DFT results

1. OH-terminated amorphous SiO$_{2}$ (4.1 OH nm⁻²), band of the O-H stretch of hydrogen-bonded OH bonded to Hf and Si (one mode per cell) at the reacting site before the step O-H* + O-HfCl3* → (O)2HfCl2* + HCl (earlier: HfCl4 binds at O-H and loses Cl as HCl), supercell cross-section 1.5 nm²: r2SCAN+rVV10 (remark: such values missed their lab check in r2SCAN+rVV10; one small patch, and a learned potential made the glass; rough for a hydrogen-bonded group) anharmonic vibrational frequency in the Morse approximation 3235 cm⁻¹
2. hydroxylated monoclinic HfO2(-111), with 2.3 terminal OH and 2.3 bridging OH per nm², band of the O-H stretch of hydrogen-bonded OH bonded to two Hf (the higher in wavenumber of 2 such; one mode per cell) at the reacting site before the step (O)2HfCl2* + H2O → (O)2HfCl(OH)* + HCl (earlier: HfCl4 binds at O-H and loses Cl as HCl, then the grafted group loses Cl as HCl to another O-H), 1.3 nm² cell: r2SCAN+rVV10 (remark: such values missed their lab check in r2SCAN+rVV10; rough for a hydrogen-bonded group) anharmonic vibrational frequency in the Morse approximation 3243 cm⁻¹
3. β-Si$_{3}$N$_{4}$(0001) surface terminated with 6.0 NH$_{2}$ and 6.0 NH per nm², band of the antisymmetric N-H stretch of hydrogen-bonded NH2 bonded to two Si (one mode per cell) at the reacting site after the step N-MoCl4* + NH3 → N-MoCl3(NH2)* + HCl (earlier: MoCl5 binds at N-H and loses Cl as HCl; one surface proton had also moved), supercell cross-section 1.5 nm²: r2SCAN+rVV10 (remark: such values missed their lab check in r2SCAN+rVV10; the product may have lower forms; rough for a hydrogen-bonded group) anharmonic vibrational frequency in the Morse approximation 2677 cm⁻¹
4. OH-terminated α-Al$_{2}$O$_{3}$(0001) with 15.3 bridging OH nm⁻², band of the O-H stretch of hydrogen-bonded OH bonded to two Al (the lower in wavenumber of 2 such; one mode per cell) at the reacting site after the step O-H* + SiMe3(NMe2) → O-SiMe3* + HNMe2, supercell cross-section 1.4 nm²: r2SCAN+rVV10 (remark: such values missed their lab check in r2SCAN+rVV10; the product may have lower forms; rough for a hydrogen-bonded group) anharmonic vibrational frequency in the Morse approximation 3499 cm⁻¹
5. AlN(10$\bar{1}$0) surface with each top-layer Al capped by one NH$_{2}$ and each top-layer N by one H, band of the N-H stretch of weakly hydrogen-bonded NH bonded to three Al (one mode per cell) at the reacting site after the step N-H* + SiMe3(NMe2) → N-SiMe3* + HNMe2, supercell cross-section 0.9 nm²: r2SCAN+rVV10 (remark: the product may have lower forms; rough for a hydrogen-bonded group) anharmonic vibrational frequency in the Morse approximation 3219 cm⁻¹